Simulation summary

Within DFT-r2SCAN, LaMg2InSn intermetallic (I4mm) is found to have a density of states at the Fermi level of 0.63 per eV per atom.